Simulation summary

A neutral Se vacancy in SrMo4Re2Se8 [P-1] was studied in r²SCAN, where its vacancy-induced change in total magnetic moment equals 0.00 Bohr magnetons.

ordered ReGa$_{0.5}$Al$_{0.5}$Si (102) [P4mm] was studied in r²SCAN (remark: may be polar), where its E$_{surf}$ equals 2.4 J m-2.

NiCu$_2$Au$_5$ [P4/mmm] was studied in r²SCAN, where its V/N equals 15 A^3/atom.

Within r²SCAN, ScWN$_3$ [R3c] is found to have a calculated density of 7.79 g/cm³, a decomposition energy (negative if stable) of 50 meV atom⁻¹ and a cohesive energy E$_c$ of 6.37 eV per atom.

Ta2Ru4SnGe [I41/amd] was studied in r²SCAN, where its V/N equals 15 A^3/atom.

Within r²SCAN, Au$_2$AlGe$_3$As [Pmma] is found to have a magnetic moment per atom of 0.0 μ_B/atom.

Cu3SbS3 [P213] was studied in r2SCAN+rVV10, where its calculated density equals 4.68 g/cm³, its decomposition energy (negative if stable) equals 101 meV atom⁻¹ and its cohesive energy E$_c$ equals 3.70 eV per atom. In experiments on Cu3SbS3 (skinnerite, monoclinic, P21/c), the density is 5.07 g/cm³ (single crystal).

Sc3Pd4Ge [Im-3m] was studied in r²SCAN, where its V/N equals 17 A^3/atom.